Simulation summary

α-cristobalite SiO2(101) with 4.9 single silanols per nm², C atom (in C6H20InN3; bonded to 3 H and N; 1.5 Å above the adsorbate-free surface's top heavy atom; one of 5 alike) of reacted In(NMe2)3 (turned into C6H20InN3 (with H2 from the slab, on O)), coverage 0.61 per nm²; r2SCAN ΔSCF on r2SCAN+rVV10 geometries (remark: not checked against measurements; other products may be lower); core-level C 1s binding-energy shift (relative to C bonded to 3 H and N in gaseous In(NMe2)3) 1.14 eV; initial-state part of the C 1s shift (relative to C bonded to 3 H and N in gaseous In(NMe2)3) 1.69 eV; final-state (screening) part of the C 1s shift (relative to C bonded to 3 H and N in gaseous In(NMe2)3) -0.55 eV